- SnKH (P-1), In_Sn center, 1 in 12: DFT (PBEsol) substitutional energy 0.7 eV
- ScAlN2 (Pmc21), Fe substituting for Al, 1 in 8: DFT (PBEsol) substitutional energy 3.3 eV